DFT results

Crystal; Symmetry; System; Functional; Fe-O bond length (3 nearest O atoms) [Å]; Fe–O bond-stretching force constant (3 nearest O neighbours) [eV/Å²]; Interatomic distance r between Fe and its 4th–6th closest O atoms [Å]; Fe–O stretching force constant for the 4th to 6th nearest O atoms [eV/Å²]
IGZO; R3m; In-site Fe, ordered configuration, charge state 0, spin S = 5/2; hybrid DFT (HSE06); 2.07; 1.6; 2.10; 0.8